{"compound": "hydroxylated (1̄11) surface of monoclinic ZrO₂, with 4.5 bridging OH groups per nm²", "system": "tricarbonyl(trimethylenemethane)ruthenium adsorbed on a full inhibitor layer of butanethiol (bound by BuSH + OH* → C4H9S* + H2O; 3.0 per nm²), supercell area of 1.33 nm²", "method": "HSE06-D3(BJ)//r²SCAN+rVV10", "remark": "not checked against measurements; includes a rearrangement of the surface", "molecular adsorption energy (negative if bound) [eV]": -0.90}
{"compound": "pristine Ru(0001)", "system": "(cyclopentadienyl)tris(dimethylamido)hafnium adsorbed on a full inhibitor layer of benzenethiol (bound by PhSH → C6H5* + S* + ½ H2; 1.9 per nm²), supercell area of 1.57 nm²", "method": "rev-vdW-DF2//r²SCAN+rVV10", "remark": "not checked against measurements", "molecular adsorption energy (negative if bound) [eV]": -0.80}
{"compound": "a-Si₃N₄ with 4.3 NH₂/nm² and 4.3 NH/nm²", "system": "bis(acetylacetonato)dioxomolybdenum adsorbed on a full inhibitor layer of acetic acid (bound by AcOH + NH2* → C2H3O2* + NH3; 4.3 per nm²), supercell area of 1.16 nm²", "method": "rev-vdW-DF2//r²SCAN+rVV10", "remark": "not checked against measurements; one patch of a glass that a learned potential made; the slab has a lower form", "molecular adsorption energy (negative if bound) [eV]": -0.87}
{"compound": "amorphous SiO2 with 4.1 OH per nm²", "system": "trichloro(cyclopentadienyl)hafnium adsorbed on a full inhibitor layer of (dimethylamino)trimethylsilane (bound by SiMe3(NMe2) + H* → SiC3H9* + C2H7N; 2.8 per nm²), 1.45 nm² cell", "method": "r²SCAN+rVV10", "remark": "not checked against measurements; one patch of a glass that a learned potential made; the slab has a lower form", "molecular adsorption energy (negative if bound) [eV]": -0.57}
{"compound": "amorphous Ta₂O₅ with 4.7 OH/nm²", "system": "bis(ethylcyclopentadienyl)ruthenium adsorbed on a full inhibitor layer of acetylacetone (enol) (bound by Hacac + OH* → C5H7O2* + H2O; 3.1 per nm²), supercell area of 1.27 nm²", "method": "ωB97M-V//r²SCAN+rVV10", "remark": "not checked against measurements; crowded by its periodic images; one patch of a glass that a learned potential made; the slab has a lower form", "molecular adsorption energy (negative if bound) [eV]": -1.08}
{"compound": "amorphous Al₂O₃ with 7.2 OH/nm²", "system": "MoCl5 adsorbed on a full inhibitor layer of pyrrole (bound by pyrrole + OH* → C4H4N* + H2O; 2.7 per nm²), less one molecule per cell,, supercell area of 1.11 nm²", "method": "rev-vdW-DF2//r²SCAN+rVV10", "remark": "not checked against measurements; one patch of a glass that a learned potential made; the slab has a lower form", "molecular adsorption energy (negative if bound) [eV]": -1.47}
{"compound": "Cl-covered Si₀.₅Ge₀.₅(100)-(2×1) in which both atoms of every dimer carry one Cl each", "system": "B2H6 adsorbed, supercell area of 1.22 nm²", "method": "HSE06-D3(BJ)//r²SCAN+rVV10", "remark": "not checked against measurements; one random arrangement of the alloy", "molecular adsorption energy (negative if bound) [eV]": -0.21}
{"compound": "bare TiN(100)", "system": "bis(cyclopentadienyl)ruthenium adsorbed on a full inhibitor layer of 3-hexyne (bound by hexyne → C6H9* + ½ H2; 2.8 per nm²), less one molecule per cell,, 1.78 nm² cell", "method": "optB88-vdW//r²SCAN+rVV10", "remark": "not checked against measurements", "molecular adsorption energy (negative if bound) [eV]": -1.04}
{"compound": "pristine W(110)", "system": "MoO2Cl2 adsorbed on a full inhibitor layer of (dimethylamino)trimethylsilane (bound by SiMe3(NMe2) → SiC5H14N* + ½ H2; 2.0 per nm²), supercell area of 1.48 nm²", "method": "rev-vdW-DF2//r²SCAN+rVV10", "remark": "not checked against measurements", "molecular adsorption energy (negative if bound) [eV]": -1.47}
{"compound": "pristine Cu(111)", "system": "bis(tert-butylimido)bis(dimethylamido)molybdenum adsorbed, supercell area of 1.48 nm²", "method": "r²SCAN+rVV10", "molecular adsorption energy (negative if bound) [eV]": -1.97}
{"compound": "pristine Mo(110)", "system": "bis(ethylbenzene)molybdenum adsorbed on a full inhibitor layer of bis(dimethylamino)dimethylsilane (bound by SiMe2(NMe2)2 → SiC6H17N2* + ½ H2; 2.0 per nm²), supercell area of 1.54 nm²", "method": "r²SCAN+rVV10", "remark": "not checked against measurements; a structure isn't fully relaxed", "molecular adsorption energy (negative if bound) [eV]": -0.87}
{"compound": "amorphous HfO₂ with 6.7 OH/nm²", "system": "HfCl4 adsorbed on a full inhibitor layer of hexanethiol (bound by HexSH + OH* → C6H13S* + H2O; 4.2 per nm²), supercell area of 1.19 nm²", "method": "HSE06-D3(BJ)//r²SCAN+rVV10", "remark": "not checked against measurements; includes a rearrangement of the surface; one patch of a glass that a learned potential made; the adsorbed precursor has a lower state, perhaps behind a barrier", "molecular adsorption energy (negative if bound) [eV]": -1.15}
{"compound": "amorphous TiO2 with 4.1 OH per nm²", "system": "HfCl4 adsorbed on a full inhibitor layer of trimethoxy(propyl)silane (bound by Si(nPr)(OMe)3 + H* → SiC5H13O2* + CH4O; 2.0 per nm²), less one molecule per cell,, 1.46 nm² cell", "method": "ωB97M-V//r²SCAN+rVV10", "remark": "not checked against measurements; one patch of a glass that a learned potential made", "molecular adsorption energy (negative if bound) [eV]": -2.00}
{"compound": "amorphous Si2N2O with 1.7 NH2, 3.4 OH and 3.4 NH per nm²", "system": "HfCl4 adsorbed, 1.18 nm² cell", "method": "rev-vdW-DF2//r²SCAN+rVV10", "remark": "not checked against measurements; includes a surface proton's move; one patch of a glass that a learned potential made; the slab has a lower form", "molecular adsorption energy (negative if bound) [eV]": -1.67}
{"compound": "a-MoO₃ with 4.1 OH/nm² (Mo native oxide model)", "system": "MoCl5 adsorbed on a full inhibitor layer of butanethiol (bound by BuSH + OH* → C4H9S* + H2O; 4.1 per nm²), supercell area of 1.46 nm²", "method": "rev-vdW-DF2//r²SCAN+rVV10", "remark": "not checked against measurements; one patch of a glass that a learned potential made", "molecular adsorption energy (negative if bound) [eV]": -0.69}